Simulation summary

ordered Al0.5In0.5OCl (#25) was studied in rVV10 (remark: doubtful: the cell and its end members may not have kept one structure), where its energy relative to the composition-weighted average of InOCl and AlOCl in their Pmmn forms equals 87.05 meV per atom.